{"compound": "A15 Nb₃Pt", "system": "(1 0 0) slab", "method": "DFT (r2SCAN)", "surface energy per unit area [J m⁻²]": 2.51}
{"compound": "Ti₂WSi₂", "space_group": "P4/mbm", "system": "(2 0 1) slab", "method": "DFT-PBEsol", "surface energy per unit area [J m⁻²]": 2.49}
{"compound": "Zr₂NiGa₃", "space_group": "Cm", "system": "(2 0 1̄) slab, without spin polarization", "method": "DFT (r2SCAN)", "surface energy per unit area [J m⁻²]": 1.57}
{"compound": "Mg2V2O7", "space_group": "P-1", "system": "(010) surface", "method": "DFT (r2SCAN)", "surface energy per unit area [J m⁻²]": 0.70}
{"compound": "La₄SiO₂", "space_group": "Cmcm", "system": "(0 4 1) slab", "method": "DFT (r2SCAN)", "surface energy per unit area [J m⁻²]": 0.83}
{"compound": "Heusler Co₂TiSn", "system": "(1 1 0) slab", "method": "DFT (r2SCAN)", "surface energy per unit area [J m⁻²]": 2.01}
{"compound": "D022-TiGa₃", "system": "(0 0 1) slab", "method": "DFT (r2SCAN)", "surface energy per unit area [J m⁻²]": 1.55}
{"compound": "Sr₈Ta₁₅SbO₄₈", "space_group": "P1", "system": "(1 1 1̄) slab", "method": "DFT (r2SCAN)", "surface energy per unit area [J m⁻²]": 1.13}
{"compound": "stannite copper zinc germanium sulfide", "system": "(1 0 2) slab", "method": "r2SCAN+rVV10", "surface energy per unit area [J m⁻²]": 0.72}
{"compound": "CuNbTe2", "space_group": "P21/m", "system": "(10-1) surface", "method": "r2SCAN+rVV10", "surface energy per unit area [J m⁻²]": 0.40}
{"compound": "Na3Ga3Te2O12", "space_group": "Ia-3d", "system": "(100) surface", "method": "DFT (r2SCAN)", "remark": "may be polar", "surface energy per unit area [J m⁻²]": 1.58}
{"compound": "Al5C3N", "space_group": "P63mc", "system": "(10-10) surface", "method": "DFT (r2SCAN)", "surface energy per unit area [J m⁻²]": 1.63}
{"compound": "Ta2Mn3Ir", "space_group": "R-3m", "system": "(0001) surface", "method": "DFT (r2SCAN)", "surface energy per unit area [J m⁻²]": 2.48}
{"compound": "Li2Ga2GeS6", "space_group": "Fdd2", "system": "(110) surface", "method": "DFT (r2SCAN)", "surface energy per unit area [J m⁻²]": 0.65}
{"compound": "CuAu-ordered copper indium sulfide", "space_group": "P4̄m2", "system": "(0 0 1) slab", "method": "r2SCAN+rVV10", "remark": "may be polar", "surface energy per unit area [J m⁻²]": 1.34}
{"compound": "Nb₅Mo", "space_group": "C2/m", "system": "(1 0 1̄) slab", "method": "DFT (r2SCAN)", "surface energy per unit area [J m⁻²]": 2.65}
{"compound": "SmAgAs₂", "space_group": "Pnma", "system": "(4 1 1) slab", "method": "DFT (r2SCAN)", "surface energy per unit area [J m⁻²]": 0.89}
{"compound": "cubic antiperovskite La₃AlN", "system": "(2 1 1) slab", "method": "DFT (r2SCAN)", "surface energy per unit area [J m⁻²]": 1.01}
{"compound": "Cs₂UO₄ (cesium uranate)", "space_group": "I4/mmm", "system": "(0 0 1) slab", "method": "r2SCAN+rVV10", "surface energy per unit area [J m⁻²]": 0.21}
{"compound": "Y₂MgNi₂", "space_group": "P4/mbm", "system": "(2 2 1) slab, without spin polarization", "method": "DFT (r2SCAN)", "surface energy per unit area [J m⁻²]": 1.28}
{"compound": "δ′-SrSiO3", "space_group": "P21/c", "system": "(100) surface", "method": "DFT (r2SCAN)", "surface energy per unit area [J m⁻²]": 0.85}
{"compound": "Ba₅In₂Bi₆", "space_group": "Pbam", "system": "(1 0 0) slab", "method": "r2SCAN+rVV10", "surface energy per unit area [J m⁻²]": 0.57}
{"compound": "Hf₃Ta₂Ge₃", "space_group": "P6₃/mcm", "system": "(101̄0) slab", "method": "DFT (r2SCAN)", "surface energy per unit area [J m⁻²]": 1.99}
{"compound": "HfZr₂N", "space_group": "C222₁", "system": "(1 1 0) slab", "method": "DFT (r2SCAN)", "surface energy per unit area [J m⁻²]": 2.06}
{"compound": "NdMgHg", "space_group": "P-62m", "system": "(30-31) surface", "method": "DFT (r2SCAN)", "surface energy per unit area [J m⁻²]": 1.06}
{"compound": "LiSiB", "space_group": "F4̄3m", "system": "(3 3 1) slab", "method": "r2SCAN+rVV10", "remark": "may be polar", "surface energy per unit area [J m⁻²]": 1.98}
{"compound": "rock-salt ZrC", "space_group": "Fm-3m", "system": "(100) surface", "method": "DFT (LDA)", "surface energy per unit area [J m⁻²]": 1.96, "lab value": "ZrC (Fm-3m): mean surface energy = 0.9 J/m²"}
{"compound": "ThCr2Si2-type SrCo2Si2", "space_group": "I4/mmm", "system": "(103) surface, no spin", "method": "DFT (r2SCAN)", "surface energy per unit area [J m⁻²]": 1.36}
{"compound": "MgAu₂In₂", "space_group": "Pmmn", "system": "(0 1 2) slab", "method": "DFT (r2SCAN)", "surface energy per unit area [J m⁻²]": 0.76}
{"compound": "monoclinic indium niobate", "system": "(0 1 0) slab", "method": "r2SCAN+rVV10", "surface energy per unit area [J m⁻²]": 1.10}
{"compound": "HgAlI₄", "space_group": "P1̄", "system": "(1 1 0) slab", "method": "r2SCAN+rVV10", "surface energy per unit area [J m⁻²]": 0.14}
{"compound": "Pb₈In₁₅SbO₄₀", "space_group": "Cm", "system": "(0 1 0) slab", "method": "DFT (r2SCAN)", "surface energy per unit area [J m⁻²]": 0.74}